Calculated properties

Si(100)-(2×1), with one H on each dimer atom, etch step (*Si)2(*SiH)SnF + HF(g) → (*Si)2SnF2 + *SiH2 (HF breaking the Sn-Si dimer bond; Sn in place of the reacting Si atom), 1.18 nm² cell | transition-state theory on HSE06-D3(BJ)//r2SCAN+rVV10 (remark: r2SCAN+rVV10 missed its lab check on barriers) | log10 reaction rate (s⁻¹ per free site, from gas, 1 Torr, 25 °C): -11.0 | log10 reaction rate (s⁻¹ per free site, from gas, 1 Torr, 250 °C): -4.9 | log10 reaction rate (s⁻¹ per free site, from gas, 1 Torr, 600 °C): -1.6 | log10 of the forward rate constant (s⁻¹) at 25 °C, starting from the adsorbed reactant: -9.7 | log10 of the forward rate constant (s⁻¹) at 250 °C, starting from the adsorbed reactant: 0.0 | log10 of the forward rate constant (s⁻¹) at 600 °C, starting from the adsorbed reactant: 5.3
α-cristobalite SiO2(101) with single silanols (one OH per surface Si) at 4.9 per nm², reaction O-SiH(NMe2)2* + H → O-SiH(NMe2)(NMeCH2)* + H2 (hydrogen abstraction by a radical; following O-H* + SiH(NMe2)3 → O-SiH(NMe2)2* + HNMe2; the grafted Si is bonded to one O of the surface), 1.63 nm² cell | transition-state theory on ωB97M-V//r2SCAN+rVV10 (remark: not checked against measurements) | base-10 logarithm of the per-site rate (s⁻¹, per free site) of barrier crossing from the gas at 1 Torr and 100 °C: 2.1 | base-10 logarithm of the per-site rate (s⁻¹, per free site) of barrier crossing from the gas at 1 Torr and 200 °C: 2.8 | base-10 logarithm of the per-site rate (s⁻¹, per free site) of barrier crossing from the gas at 1 Torr and 300 °C: 3.2 | base-10 logarithm of the per-site rate (s⁻¹, per free site) of barrier crossing from the gas at 1 Torr and 400 °C: 3.6
(2×1) Si0.5Ge0.5(100) with one hydrogen atom chemisorbed on each atom of the surface dimers, etch step (*Ge)2(*SiH)Ge(OH) + H2O(g) → (*Ge)(*SiH)Ge(OH)2 + *GeH (H2O breaking the Ge-Ge back bond), 1.22 nm² cell | transition-state theory on rev-vdW-DF2//r2SCAN+rVV10 (remark: r2SCAN+rVV10 missed its lab check on barriers; one random arrangement of the alloy) | log10 reaction rate (s⁻¹ per free site, from gas, 1 Torr, 25 °C): -15.9 | log10 reaction rate (s⁻¹ per free site, from gas, 1 Torr, 250 °C): -8.4 | log10 reaction rate (s⁻¹ per free site, from gas, 1 Torr, 600 °C): -4.3 | log10 of the forward rate constant (s⁻¹) at 25 °C, starting from the adsorbed reactant: -13.0 | log10 of the forward rate constant (s⁻¹) at 250 °C, starting from the adsorbed reactant: -2.8 | log10 of the forward rate constant (s⁻¹) at 600 °C, starting from the adsorbed reactant: 2.6